Computed values

r2SCAN+rVV10 predicts that cubic aluminum arsenide (111)A/cubic cadmium sulfide (111)B, fit 3 has a work of separation of 2.19 J m-2, a min. cross-interface atomic distance of 2.29 Å and an interface dipole Δ of -0.43 eV.
r2SCAN+rVV10 predicts that hexagonal beryllium(0001)/orthorhombic nickel monosilicide (001) has a work of separation of 2.82 J m-2, a smallest cross-interface atomic separation of 2.12 Å and a contact potential difference of 0.79 eV.